With HSE06 hybrid DFT, we obtain for Hf-site B (B_Hf) in monoclinic hafnium oxide (space group P2_1/c, #14) (charge 0, spin 1/2, about C1 symmetry, nucleus: Hf with 7 O at 2.02 to 2.35 Å, 2.11 Å from the atom with the most spin) (remark: the isotropic part lacks core polarization) a smallest-magnitude principal value of the ¹⁷⁷Hf hyperfine tensor of -31.5 MHz, a ¹⁷⁷Hf principal hyperfine coupling constant (middle by magnitude) of -33.8 MHz and a ¹⁷⁷Hf HFC principal value Aii (greatest in magnitude) of -35.4 MHz.